crystal, space group, theory, modulus of rigidity [GPa], modulus of elasticity in tension [GPa], experiment
CaY7Si8Te24, R3, r2SCAN+rVV10, 11, 29, -
WC-type vanadium mononitride, -, r2SCAN, 279, 664, "VN (NaCl type, Fm-3m): shear modulus = 142 GPa, Young's modulus = 357 GPa"
Nd2Ni2Al, Immm, r2SCAN, 29, 77, -
Al4GeSe2, R-3m, r2SCAN, 17, 43, -
bastnäsite lanthanum fluorocarbonate, -, r2SCAN, 46, 120, -
scheelite-type calcium molybdate, -, r2SCAN+rVV10, 43, 110, "shear modulus = 40 GPa (tetragonal, single crystal, 298 K, Hill average of single-crystal constants, adiabatic, ultrasonic pulse), Young's modulus = 103 GPa"
Sr2BiI (strontium bismuth iodide), "C2/c, no. 15", r2SCAN+rVV10, 16, 40, -
Sc37Si30S7, C2/m, r2SCAN, 53, 132, -
Ti3As3Te, "I-43m, no. 217", PBEsol, 45, 115, -
Zr4SrSbN2, "Cmcm, no. 63", r2SCAN, 51, 131, -
ZnHfTiO5, Pmma, r2SCAN, 61, 165, -
Na2Si2O5, I4/m, r2SCAN, 16, 43, "Na2Si2O5 (amorphous): shear modulus = 22.9 GPa, Young's modulus = 60.3 GPa"
CdRaSiTe4, "Ama2, no. 40", r2SCAN+rVV10, 12, 32, -
Lu8Ge3RuO20, "P1, no. 1", r2SCAN, 55, 143, -
Mn-Cu compound Mn2Cu, "C2/m, no. 12", r2SCAN, 46, 118, -
MgTlB5O10, "P21/c, no. 14", r2SCAN, 61, 158, -
skutterudite cobalt triarsenide, -, r2SCAN+rVV10, 99, 236, -
Y3InAs4 (yttrium indium arsenide), "Pm-3m, no. 221", r2SCAN, 45, 113, -
CaTaAsO6, Pna21, r2SCAN, 98, 242, -
Heusler SnFeRu2, -, r2SCAN, 101, 263, -
La2Pd2S (lanthanum palladium sulfide), "P-3m1, no. 164", r2SCAN, 19, 52, -
Pt6B (platinum boride), "C2/c, no. 15", r2SCAN, 17, 49, -
Rh7AsP3, "I4/mmm, no. 139", PBEsol, 65, 174, -
ordered In0.75Ga1.25O3, "Ia-3d, no. 230", r2SCAN, 74, 194, -